Calculations on Nb on W's site beside N on S's site in free-standing monolayer 2H-WS2 with r2SCAN+rVV10 yield a favored charge state with the Fermi energy at the gap centre of -1 e.
With r2SCAN+rVV10, we obtain for the reaction MoCl5 → MoCl4(CH3)* + Cl* (in which the surface's Si-C bond parts, with what it took from the surface in brackets) on Si-CH₃-terminated amorphous SiO₂ (4.1 groups per nm²) (1.45 nm² cell) (remark: not checked against measurements; may include the release of crowding strain; one patch of a glass that a learned potential made; the slab may have a lower form) a ΔE, separated reactants → adsorbed products of -0.47 eV.
Calculations on a Ga atom (with a share of the trapped electrons; neighbours O at 1.84, 1.89 and 1.92 Å; nearest metal In at 2.57 Å; 2.71 Å from the defect) at interstitial H (charge -1; as a hydroxyl; nearest metals In at 2.6 Å, Ga at 2.7 Å, In at 2.7 Å, In at 3.1 Å and Zn at 3.2 Å) in a-InGaZnO (In:Ga:Zn = 10:1:1) with LAK ΔSCF on r2SCAN geometries (remark: not checked against measurements; a learned potential made the glass; metals trap two of the electrons, and in HSE06 such forms are almost never as stable as charge +1; includes a lasting rearrangement of the glass; without the cell's charged background, about 0.2 eV higher per unit of positive charge) yield a XPS chemical shift ΔEb of the Ga 2p level relative to its mean in the defect-free film of -0.32 eV.
Calculations on an In atom (bonded to 6 O at 2.09 to 2.33 Å) in amorphous InGaZnO4 of low density (5.24 g/cm³) (defect-free, quenched sample 5) with r²SCAN (remark: such values missed their lab check, which had only other elements; a learned potential made the glass) yield an indium-115 quadrupolar coupling C_Q of -235 MHz and an EFG tensor asymmetry of 0.68.
With RPBE on rescaled r2SCAN geometries, we obtain for a free-standing 0.59 nm diameter [001] nanowire of iridium monosilicide in Pnma (12 atoms per repeat, as Ir6Si6, 300 K, current along the wire) (remark: not checked against measurements; partly reconstructed from the ideal cut; its moments gain little, and may vanish with more k-points) a ballistic-limit conductance (chemical potential shift Δμ = -0.2 eV) of 2.22 G₀, a ballistic-limit conductance (chemical potential shift Δμ = -0.1 eV) of 2.47 G₀, a ballistic-limit conductance (chemical potential shift Δμ = +0.1 eV) of 2.01 G₀ and a ballistic-limit conductance (chemical potential shift Δμ = +0.2 eV) of 1.89 G₀.
With r2SCAN+rVV10, we obtain for an m-HfO₂ (-101) slab in vacuum (P21/c, 16 cation layers) (bare) (remark: not checked against measurements) a ⟨dM–O⟩ for surface μ_2-O of 2.01 Å, a mean Bader charge of 2-coordinate oxygen at the surface of -1.27 e, a ⟨dM–O⟩ for surface μ_3-O of 2.11 Å and a mean Bader charge of 3-coordinate oxygen at the surface of -1.30 e.
Calculations on gaseous MnI(CO) (name: carbonyliodomanganese) with ωB97M-V//ωB97X-D3(BJ) yield a spin multiplicity of the lowest electronic state of 5.
With r2SCAN+rVV10, we obtain for pseudomorphic Nb on Pt(110) (3 monolayers) (remark: the program warned about an electronic state; the slab's magnetism may be an artefact) a WF of 3.76 eV, a closest film–substrate contact to Pt, first film layer of 2.70 Å, an average Bader charge of the first-layer atoms of 0.94 e, an abs(ms) per atom in the topmost layer, Hirshfeld partitioning of 0.47 μB and a d-band centre of the outermost atomic layer, referenced to the Fermi energy of 0.76 eV.